First-principles data

1. C32H28MnO10 [P-1]: r²SCAN+rVV10 V_zz at the Mn nucleus 2.83 ×10²¹ V/m², quadrupole asymmetry parameter for manganese 0.97, Mn NQCC (absolute value) 22.6 MHz, Mn NQR frequency ν_NQR (highest line) 6.01 MHz
2. BaNbV2O8 [C2/m]: r²SCAN+U calculated bandgap energy 0.00 eV
3. Li2RhIn [F-43m]: r2SCAN meta-GGA heat of formation -0.41 eV per atom
4. tetragonal AlZn2Ag3 [P4/mmm, #123]: r2SCAN meta-GGA reflectivity for light of wavelength 450 nm 67 %, reflectivity for light of wavelength 550 nm 64 %, reflectivity for light of wavelength 633 nm 62 %, reflectivity for light of wavelength 650 nm 62 %
5. hexagonal Sn2Ga3CoY3 [P-62m, #189]: r2SCAN meta-GGA ρλ along the worst axis 29.7 ×10⁻¹⁶ Ω m², current spin polarisation P 42 %
6. orthorhombic IrErSi [Pnma, #62]: r2SCAN meta-GGA heat of formation -1.19 eV per atom
7. monoclinic C6H6BNO4 [P21/c, #14]: r²SCAN+rVV10 average electron effective mass 7.90 m_0
8. La6N5 [C2/m]: r2SCAN meta-GGA average atomic basin volume of lanthanum from Bader analysis 22.7 Å^3, average atomic basin volume of nitrogen from Bader analysis 16.8 Å^3